Computed values

Calculations on Ba7Ti32TeO72 (space group Amm2, No. 38) with r²SCAN yield a formation energy from the elements of -3.33 eV/atom. With r²SCAN, we obtain for Zr3TeO8 (space group P21/c, No. 14) a formation energy from the elements of -3.05 eV/atom. Calculations on Sr4Hf3O10 (space group I4/mmm) with r²SCAN yield a formation energy from the elements of -3.54 eV/atom. As measured, WTe2 (Pmn21) has a formation enthalpy of -38 kJ/mol (single crystal, 298.15 K, fluorine combustion calorimetry). Calculations on WTe2 (space group R3m, No. 160) with r²SCAN+rVV10 yield a formation energy from the elements of -0.08 eV/atom. With r²SCAN+U, we obtain for Na4Mn11O24 (space group C2/m, No. 12) a formation energy from the elements of -1.90 eV/atom. With r²SCAN+rVV10, we obtain for SrCu2GeSe4 (space group P3121, No. 152) a formation energy from the elements of -0.80 eV/atom. With r²SCAN, we obtain for CdZn3In2Al2As4S4 (space group Cmm2, No. 35) a formation energy from the elements of -0.69 eV/atom. Calculations on Cr3C6Sb2Te2 (space group P-3m1, No. 164) with r²SCAN yield a formation energy from the elements of -0.13 eV/atom. Calculations on Pt4CuAl (space group C2/m, No. 12) with r²SCAN yield a formation energy from the elements of -0.49 eV/atom. Calculations on HfPO3N (space group P41, No. 76) with r²SCAN yield a formation energy from the elements of -2.45 eV/atom. Calculations on Lu3TaO7 (space group P-1, No. 2) with r²SCAN yield a formation energy from the elements of -3.66 eV/atom. Calculations on BaSnGe (space group P3m1) with r²SCAN yield a formation energy from the elements of -0.65 eV/atom. Experimentally, Cs2O (R-3m) has a formation enthalpy of -346 kJ/mol, or -1.195 eV/atom (hexagonal, 298 K). With r²SCAN+rVV10, we obtain for anti-CdCl2-type Cs2O (space group R-3m) a formation energy from the elements of -1.20 eV/atom. With r²SCAN, we obtain for Cu3AsSe3S (space group Cm, No. 8) a formation energy from the elements of -0.22 eV/atom. With r²SCAN, we obtain for Th2Ir2In (space group Cmmm, No. 65) a formation energy from the elements of -0.92 eV/atom. Calculations on Ti8Si16O47Se (space group P1) with r²SCANh yield a formation energy from the elements of -3.06 eV/atom. In experiments on InCl (P213), the formation enthalpy is -186 kJ/mol (298 K). Calculations on InCl (space group Cmcm, No. 63) with r²SCAN yield a formation energy from the elements of -0.98 eV/atom. Calculations on Sr2Th2FeIr5 (space group C2/m, No. 12) with r²SCAN yield a formation energy from the elements of -0.54 eV/atom. Calculations on TlBa6Lu2Ta3O18 (space group I4/m) with HSEsol yield a formation energy from the elements of -3.12 eV/atom. With r²SCAN+rVV10, we obtain for NaYP2S6 (space group P21, No. 4) (spin-paired calculation) a formation energy from the elements of -1.10 eV/atom. With PBEsol, we obtain for KNb2O4 (space group Pmmn, No. 59) a formation energy from the elements of -2.48 eV/atom. With HSE06, we obtain for CaGeN2 (space group R-3m, No. 166) a formation energy from the elements of -0.34 eV/atom. Calculations on C15 TaBe2 with r²SCAN yield a formation energy from the elements of -0.22 eV/atom. Calculations on Ti3Cr2Si3 (space group P63/mcm) with r²SCAN yield a formation energy from the elements of -0.62 eV/atom. With r²SCAN, we obtain for MgTi3Fe2Zn (space group Cmmm) a formation energy from the elements of -0.12 eV/atom. With r²SCAN, we obtain for K4Hf3Ti9N16 (space group P1, No. 1) a formation energy from the elements of -1.56 eV/atom. Calculations on Cs2TeCl2F4 (space group C2/c, No. 15) with r²SCAN yield a formation energy from the elements of -2.27 eV/atom. Calculations on Sr4Sm4Ga3AlO16 (space group P1, No. 1) with rev-vdW-DF2 yield a formation energy from the elements of -3.01 eV/atom. With r²SCAN, we obtain for Ba3O(O2)2 (space group I4/mmm, No. 139) a formation energy from the elements of -2.23 eV/atom. Calculations on La3ZnAlSeS6 (space group P21, No. 4) with r²SCAN+rVV10 yield a formation energy from the elements of -2.01 eV/atom. Calculations on Ba8MgMn3O12 (space group Pm, No. 6) with r²SCAN+U yield a formation energy from the elements of -2.63 eV/atom. With r²SCAN+rVV10, we obtain for GeSi3 (space group P-4m2, No. 115) a formation energy from the elements of 0.01 eV/atom.